According to HSE, ordered InP₀.₆As₀.₄ in C2/m, #12 has a density of states within about 0.4 eV of the Fermi level of 0.399 states/eV per atom.
According to OFR2, Mg₂CoZn₃ in R3̄m, #166 has a density of states within about 0.4 eV of the Fermi level of 0.461 states/eV per atom.
According to HSE12s, a zinc-on-nickel substitution in CoNi₂Sn₄ in R3̄m, #166 (1 in 8) has a density of states within about 0.4 eV of the Fermi level of 0.376 states/eV per atom.
At the GGA-PBEsol level, a gallium-on-aluminum substitution in Ca₂Cu₄Zn₃Al in P4̄m2, #115 (1 in 4) shows a density of states within about 0.4 eV of the Fermi level of 0.449 states/eV per atom.